Calculated properties

With r2SCAN meta-GGA, we obtain for hexagonal SrGa2Bi2 intermetallic (No. 194) a density of 6.75 g/cm³, an energy above competing phases of 30 meV/atom, a cohesive energy of 2.83 eV/atom and a states at Fermi level of 0.03 per eV per atom.
Calculations on cubic Sc3GeB (No. 221) with GGA-PBE yield a density of 3.79 g/cm³, an energy above competing phases of 178 meV/atom, a cohesive energy of 4.99 eV/atom and a states at Fermi level of 0.26 per eV per atom.
With r2SCAN+rVV10, we obtain for trigonal SiAsH (No. 156) a density of 2.98 g/cm³ and a cohesive energy of 3.44 eV/atom.
Calculations on orthorhombic barium copper nickel oxide Ba3CuNiO5 (No. 59) with r2SCAN+U yield a density of 6.31 g/cm³ and an energy above competing phases of 11 meV/atom.
With HSE06 hybrid DFT, we obtain for orthorhombic yttrium vanadium oxide YVO3 (No. 62) a density of 5.58 g/cm³.
Calculations on trigonal Mg2Mn2AsBr5 (No. 164) with r2SCAN+U+rVV10 yield a density of 4.13 g/cm³ and an energy above competing phases of 31 meV/atom.
With r2SCAN+rVV10, we obtain for RbBiSb (C2/m) a density of 5.93 g/cm³, an energy above competing phases of 44 meV/atom and a cohesive energy of 2.40 eV/atom.
With r2SCAN meta-GGA, we obtain for LiNiSn (Cmcm) a density of 6.47 g/cm³, a cohesive energy of 3.42 eV/atom and a states at Fermi level of 0.409 per eV per atom.
Experimentally, V2O3 (C2/c) has a cohesive energy of 6.1761 eV per atom (monoclinic, 0 K). Experimentally, V2O3 (R-3c) has a density of 4.87 g/cm³ (293 K). With r2SCAN meta-GGA, we obtain for monoclinic vanadium sesquioxide (No. 15) a density of 5.02 g/cm³, an energy above competing phases of -38 meV/atom, a cohesive energy of 6.21 eV/atom and a states at Fermi level of 0.41 per eV per atom.
With r2SCAN+rVV10, we obtain for monoclinic beryllium aluminum rhenium oxide BeAlReO6 (No. 4) a density of 4.65 g/cm³, an energy above competing phases of 70 meV/atom and a cohesive energy of 6.02 eV/atom.
With GGA-PBEsol, we obtain for trigonal HfMoTe2S2 (No. 156) a density of 6.83 g/cm³ and a states at Fermi level of 0.17 per eV per atom.
With r2SCAN meta-GGA, we obtain for tetragonal uranium manganese silicide UMnSi3 (No. 107) a density of 7.79 g/cm³, a cohesive energy of 4.85 eV/atom and a states at Fermi level of 0.702 per eV per atom.